Calculated properties

heavily doped SiGe (F-43m) with 1.56% substitution of Ge by O ([O] = 3.7×10²⁰ cm⁻³), ordered alloy, periodic array of neutral dopants, at the undoped r2SCAN lattice, site symmetry mm2 | DFT (r2SCAN) (remark: not checked against measurements) | interatomic distance from O averaged over its first nearest neighbors (1NN): 2.391 Å | shortest O nearest-neighbor distance: 1.685 Å | maximum nearest-neighbour distance of O: 3.098 Å | off-centre displacement of oxygen: 1.16 Å | average nearest-neighbor distance of the replaced atom in the undoped crystal: 2.402 Å | mean linear eigenstrain of the cell: -0.180 %